We ran r2SCAN on MoAl4 (space group No. 229) and found that its volume per atom is 20.3 Å^3/atom.
When Si5O7Cl6 (space group No. 5) (non-spin-polarized) is calculated with r2SCAN, the volume per atom is 22.6 Å^3/atom.